DFT results

| Formula | Space group | System | Functional | Remark | Result |
|---|---|---|---|---|---|
| CaAgTe2 | P4/mmm | - | SevenNet-l3i5 (machine-learned potential) | - | elastic constant C44 2.35 GPa; νH 0.383 |
| CsCrS2O8 | P-3 | - | PBEsol+U | - | atomic volume 14.2 Å^3/atom |
| C10H12N4O5Se | P1 | - | HSE06+D3 | doubtful: two programs disagree under rVV10 | electron band mass 4.63 m₀ |
| triclinic C26H18Se2 | #2 | at 1 GPa | r2SCAN+D3(BJ) | without LO-TO splitting | top zone-centre optical mode 3227 cm-1 |